DFT results

crystal  space group  system  method  remark  result
Ga5InN6  P3m1  -1% (0001) biaxial strain  GFN1-xTB (tight binding)  -  E_strain 1.699 meV per atom; average in-plane normal stress (+ tensile, − compressive) -2.042 GPa
SnSiO4  C2  +3% biaxial strain in the (010) plane  MACE-MPA-0 (machine-learned potential)  -  E_strain 4.113 meV per atom; average in-plane normal stress (+ tensile, − compressive) 1.121 GPa
PdPtS2Se2  -  two-dimensional crystal, uniaxial strain of +1% parallel to the shortest primitive vector  MACE-MPA-0 (machine-learned potential)  -  E_strain 1.016 meV per atom; uniaxial stress as force per unit width (positive for tension) 0.597 N/m
CoNa2O4Ru  C2/m  +2.4% (100) biaxial strain, out-of-plane dimension fixed  PET-OMat-S (machine-learned potential)  -  E_strain 9.140 meV per atom; average in-plane normal stress (+ tensile, − compressive) 5.263 GPa
BaHfO6SnSr  F-43m  +1.5% [110] uniaxial strain  DFT (PBE)  -  E_strain 2.199 meV per atom; σ (uniaxial, tension positive) 3.279 GPa
IrMn  P4/mmm  -2.4% (001) biaxial strain  SevenNet-l3i5 (machine-learned potential)  -  E_strain 25.50 meV per atom; average in-plane normal stress (+ tensile, − compressive) -14.09 GPa
Ti3NbC4  P-43m  +2% uniaxial strain along [110]  GFN1-xTB (tight binding)  -  E_strain 1.185 meV per atom; σ (uniaxial, tension positive) 1.514 GPa
PtSiZr  Pnma  +3.6% [001]/[010] shear strain  MACE-MPA-0 (machine-learned potential)  -  E_strain 7.365 meV per atom; shearing stress 3.933 GPa
Al2BrCl2P  P2/m  +3% [001]/[010] shear strain  PBE+D3(BJ)  -  E_strain 0.649 meV per atom
La3O6Y  R-3  -3% (0001) biaxial strain  DFT (PBE)  -  E_strain 15.85 meV per atom; average in-plane normal stress (+ tensile, − compressive) -4.698 GPa
NbO5Ta  Cm  +4.5% [100]/[010] shear strain  DFT (PBEsol)  -  E_strain 1.651 meV per atom; shearing stress 0.845 GPa
CGe4PbSi4  Imm2  +1% (001) biaxial strain  DFT-LDA  -  E_strain 1.690 meV per atom; average in-plane normal stress (+ tensile, − compressive) 1.275 GPa
Mo2S3Se  -  two-dimensional crystal, ε_biax = -2.4% in plane  Stillinger-Weber (force field)  -  E_strain 14.55 meV per atom; mean in-plane 2D stress (positive = tensile) -3.552 N/m
1T-hafnium diselenide  -  +1.6% (0001) biaxial strain  PBE+D3(BJ)  -  E_strain 5.176 meV per atom; average in-plane normal stress (+ tensile, − compressive) 2.134 GPa
Li2NbBiO6  R3  +4.5% biaxial strain in the (0001) plane  DFT (PBEsol)  -  E_strain 32.47 meV per atom; average in-plane normal stress (+ tensile, − compressive) 9.653 GPa
BaSrTi2O6  Cm  +1% uniaxial strain along [100], other dimensions held  rigid-ion Morse (force field)  doubtful  E_strain 1.246 meV per atom; σ (uniaxial, tension positive) 3.095 GPa
GeO6SnZn2  R3  +2% (0001) biaxial strain  r2SCAN meta-GGA  -  E_strain 10.58 meV per atom; average in-plane normal stress (+ tensile, − compressive) 8.091 GPa
B1 niobium monocarbide  -  +1.6% (001) biaxial strain, out-of-plane dimension fixed  MEAM (force field)  -  E_strain 14.03 meV per atom; average in-plane normal stress (+ tensile, − compressive) 11.33 GPa
AlO4ScZn  R3m  +1.5% (0001) biaxial strain, out-of-plane dimension fixed  DFT-LDA  -  E_strain 6.023 meV per atom; average in-plane normal stress (+ tensile, − compressive) 6.363 GPa
Ni3Pb2S2  R-3m  +2% (0001) biaxial strain  r2SCAN meta-GGA  -  E_strain 3.949 meV per atom; average in-plane normal stress (+ tensile, − compressive) 1.868 GPa
SrPbTi2O6  P4/mmm  +2.25% biaxial strain in the (001) plane  PET-MAD-S 1.6 (machine-learned potential)  -  E_strain 12.40 meV per atom; average in-plane normal stress (+ tensile, − compressive) 7.053 GPa
LiAsF6  R-3  -3% uniaxial strain along [11-20]  DFT (PBEsol)  -  E_strain 1.232 meV per atom; σ (uniaxial, tension positive) -0.933 GPa
GeNi3PtSi3  Pm  under uniaxial strain of +3% in the [100] direction, other dimensions fixed  SevenNet-l3i5 (machine-learned potential)  -  E_strain 7.496 meV per atom; σ (uniaxial, tension positive) 5.778 GPa
LuO6ScTi2  P-3m1  +2.4% (10-10) biaxial strain  DFT (PBE)  doubtful  E_strain 11.17 meV per atom